## krieselite (Al₂GeO₄F₂), Sb_Ge defect, in the growth that favours it most
r2SCAN with HSE06 band edges results
formation energy at the VBM for charge state +1: -2.02 eV
formation energy at the VBM for charge state 0: 2.24 eV
formation energy at the VBM for charge state -1: 6.83 eV

## Na2CePuSe4 (space group P2/m)
r2SCAN+rVV10 results
depth of the other spin channel's band edge below the valence band maximum: 1.64 eV
conduction band edge splitting ΔEc between spin channels: 0.91 eV